{"formula": "ordered In₀.₄Ga₀.₆Sb", "sg": "I-4m2", "case": "neutral missing Ga atom (site 2 of 2), 30 atoms per supercell, pure elements as reference", "xc": "SG4", "remark": "doubtful: it includes the strain energy of another functional's geometry", "ΔEf [eV]": 2.29}
{"formula": "As4 Be1 Sn2 Zn1(100) surface", "sg": "I-42m", "case": "d_slab = 5.8 Å", "xc": "DFT (LDA)", "workfunction [eV]": 4.63}
{"formula": "Mn(111) surface", "sg": "Pm-3n", "case": "d_slab = 5.4 Å", "xc": "DFT-PBEsol", "remark": "doubtful", "magnetic moment [Bohr magnetons per atom]": 0.95}
{"formula": "Al5 Ga2 N7(001) surface", "sg": "C2/m", "case": "d_slab = 12.8 Å", "xc": "DFT (LDA)", "E_vac − E_CBM [eV]": 3.60}
{"formula": "FeC6Sn2N6", "sg": "P-3", "case": "sheet, 2 layers", "xc": "rVV10", "average electron effective mass [m₀]": 3.61}
{"formula": "Ca1 O6 Pb1 Sr1 Zr1", "sg": "R3", "xc": "DFT-PBEsol", "calculated density [g/cm3]": 6.225, "average nearest-neighbor distance [angstrom]": 2.155, "unit-cell parameter a [angstrom]": 5.791, "c-axis lattice parameter [angstrom]": 14.39, "mean interatomic distance between calcium and its 6 nearest neighbouring atoms [angstrom]": 2.405, "mean interatomic distance between strontium and its 6 nearest neighbouring atoms [angstrom]": 2.574}
{"formula": "Hg1 Mg2 Se5 Zn2", "sg": "Cm", "case": "neutral O at an interstitial site, 30 atoms per supercell, pure elements as reference", "xc": "r²SCAN+D4", "ΔEf [eV]": -0.54}
{"formula": "Mn2 Ti1", "sg": "Fd-3m", "case": "neutral missing Ti atom, 24-atom simulation cell", "xc": "DFT-r2SCAN", "remark": "doubtful", "mean outward relaxation of the nearest neighbours around the defect [angstrom]": -0.033, "largest displacement of a host atom [angstrom]": 0.053}
{"formula": "Bi1 Ca1 I6 K1(11-20) surface", "sg": "P312", "case": "d_slab = 7.9 Å", "xc": "DFT-HSE06", "ionisation energy [eV]": 6.97}
{"formula": "Ag2 Ba1 Y1(110) surface", "sg": "P4/mmm", "case": "d_slab = 5.3 Å", "xc": "DFT-r2SCAN", "surface energy γ [J/m^2]": 0.66}
{"formula": "Ge3 La2 Rh4 Si1", "sg": "P-4m2", "case": "neutral antisite Ge on the Si sublattice, 40-atom simulation cell", "xc": "DFT-r2SCAN", "electronic density of states near the Fermi level (within about 0.4 eV) [states/eV per atom]": 0.569}
{"formula": "Al2PAs", "sg": "Pmn21", "case": "(100) surface, 7.9 Å film", "xc": "DFT-r2SCAN", "ionisation energy [eV]": 5.94}
{"formula": "Cs1 F7 Sc2", "sg": "Cmmm", "case": "neutral interstitial F, 30-atom simulation cell", "xc": "MS-PBEl", "net spin magnetisation per cell [μ_B]": 1, "largest atomic spin magnetic moment [μ_B]": 0.466}
{"formula": "Al1 Ga6 P7", "sg": "R3m", "xc": "WC", "calculated widest band gap in the vicinity of the Fermi level [eV]": 1.464, "calculated HOMO-LUMO gap [eV]": 1.464}
{"formula": "wurtzite AlN", "sg": "P6₃mc", "case": "Br incorporated on the N sublattice, 1 out of 36", "xc": "DFT-PBEsol", "energy of substitution [eV]": 8.56}
{"formula": "Au1 Ba1 Mg2 Si1", "sg": "I4mm", "case": "Zn incorporated on the Au sublattice, 1 out of 5", "xc": "DFT-r2SCAN", "electronic density of states near the Fermi level (within about 0.4 eV) [states/eV per atom]": 0.391}
{"formula": "Ag3 Al2 Cu1(110) surface", "sg": "P4mm", "case": "d_slab = 10.7 Å", "xc": "DFT-r2SCAN", "electronic density of states near the Fermi level (within about 0.2 eV) [states/eV per atom]": 0.304}
{"formula": "Rh1 Ta1(101) surface", "sg": "P4/mmm", "case": "d_slab = 4.6 Å", "xc": "DFT-r2SCAN", "surface energy γ [J/m^2]": 2.29}
{"formula": "Al3 Cu1 Ru1(110) surface", "sg": "I4mm", "case": "d_slab = 8.8 Å", "xc": "BLYP", "remark": "doubtful", "electronic density of states near the Fermi level (within about 0.2 eV) [states/eV per atom]": 0.394}
{"formula": "La2 Mg1 N2(101) surface", "sg": "I4/mmm", "case": "d_slab = 10.8 Å", "xc": "DFT-PBEsol", "electronic density of states near the Fermi level (within about 0.2 eV) [states/eV per atom]": 0.510}
{"formula": "nickeline (NiAs)", "case": "neutral antisite As on the Ni sublattice, Ni-rich case, periodic cell with 32 atoms", "xc": "DFT-r2SCAN", "ΔEf [eV]": 3.09}
{"formula": "Ir1 Ru2 Si3(101) surface", "sg": "P4/mmm", "case": "d_slab = 11.2 Å", "xc": "DFT-HSE06", "remark": "doubtful: it includes the strain energy of another functional's geometry", "surface energy γ [J/m^2]": 1.69}
{"formula": "Nb1 O4 V1(010) surface", "sg": "C2/c", "case": "d_slab = 10.0 Å", "xc": "DFT-HSE06", "E_vac − E_CBM [eV]": 4.27}
{"formula": "Cr2 Fe1 Se4(110) surface", "sg": "C2/m", "case": "d_slab = 10.2 Å", "xc": "DFT (LDA)", "magnetic moment [Bohr magnetons per atom]": 1.05}